* MgCu4Sn (space group F-43m), (100) surface: learned potential, on a structure that it relaxed and DFT didn't adsorption energy of atomic hydrogen with the structure optimized and evaluated by a machine-learning potential -0.30 eV, adsorption energy E$_{ads}$ of CH$_3$ (structure optimized and energy computed with a machine-learning interatomic potential) 0.60 eV, adsorption energy difference E$_{ads}$(H) − E$_{ads}$(CH$_3$) from MLIP relaxations -0.90 eV
* NdMgNi4 (space group F-43m), (111) surface: learned potential, on a structure that it relaxed and DFT didn't adsorption energy of atomic hydrogen with the structure optimized and evaluated by a machine-learning potential -0.91 eV, adsorption energy of atomic nitrogen with the structure optimized and evaluated by a machine-learning potential -0.58 eV, E$_{ads}$(H) − E$_{ads}$(N) (MLIP relaxation and energies) -0.32 eV